DFT results

crystal, symmetry, theory, enthalpy of mixing ΔH_mix from the R3̄m end members AgAlO₂ and AgScO₂ [meV per atom]
Ag3ScAl2O6, C2/m, DFT-LDA, 24.86